formula; system; method; remark; E_B(O 1s) (adsorbate-free surface E_vac = 0, calibrated to one experimental line) [eV]; O 1s binding energy shift relative to the substrate peak [eV]
low-cristobalite SiO2 (101) facet terminated by single silanols at 4.9/nm²; "O atom (in C5H7HfO2; bonded to H and Hf; accepting an H bond from O, donating an H bond to O; one of 2 alike) of the adsorbed product of the step O-Hf(C5H5)(NMe2)(OH)* + H2O → O-Hf(C5H5)(OH)2* + HNMe2 (earlier: HfCp(NMe2)3 binds at O-H and loses NMe2 as HNMe2, then H2O replaces the grafted group's NMe2 with OH, releasing HNMe2), surface coverage 0.61 nm⁻²"; PBEsol ΔSCF on r2SCAN+rVV10 geometries; "its lab check passed, but had no case like this; the product may have lower forms"; 537.38; -0.56